Simulation summary

Cu2HfMgTe4 (I-42m) by r²SCAN (remark: doubtful) -> harmonic average of the effective mass of holes over crystal directions 0.962 m0